Simulation summary

YZr4O9 (P1), (10-1) surface, ending in 4 O over Zr, from the bulk band edges / HSE06 / E_vac − E_CBM 1.99 eV
Ca2Pb (Pnma) / r2SCAN with HSE06 band edges / p-type Fermi-level pinning energy relative to the valence band maximum -1.17 eV / n-type Fermi-level limit below the conduction band edge -0.56 eV